compound  space group  functional  electron DOS effective mass [m0]  effective density of states for electrons at T = 300 K [per cm³]  splitting between the lowest and second-lowest conduction bands [eV]  effective hole mass [m0]  hole DOS effective mass [m0]  N_V (300 K) [per cm³]
BaLa₂Te₄  Cmcm  r2SCAN+rVV10  0.64  1.3e+19  0.03  1.0  1.5  4.6e+19